Calculated properties

r2SCAN+U+rVV10 gives K<sub>3</sub>Mn<sub>2</sub>Br<sub>3</sub>Cl<sub>4</sub> (Immm) a splitting between the top valence band and the next same-spin band of 0.00 eV. r2SCAN+U predicts that Mg<sub>3</sub>MnO<sub>4</sub> (Cmmm) has a d<sub>NN</sub>(Mg–O) of 2.09 Å and a d<sub>NN</sub>(Mn–O) of 2.18 Å. DFT (r2SCAN) predicts that MgNbNi4 (F-43m) has a R at λ = 450 nm of 59 %, a R at λ = 550 nm of 62 %, a R at λ = 633 nm of 53 % and a R at λ = 650 nm of 54 %. DFT (r2SCAN) gives BaSrCa<sub>2</sub>Pd (P4/mmm) a magnitude of the Sr quadrupole coupling constant of 7.01 MHz, a position of the highest-frequency peak in the strontium NQR spectrum of 1.17 MHz, a calcium electric field gradient (V<sub>zz</sub>) of -3.86 ×10²¹ V/m², a (V<sub>xx</sub> − V<sub>yy</sub>)/V<sub>zz</sub> at the Ca site of 0.00, a magnitude of the Ca quadrupole coupling constant of 3.81 MHz and a position of the highest-frequency peak in the calcium NQR spectrum of 0.816 MHz.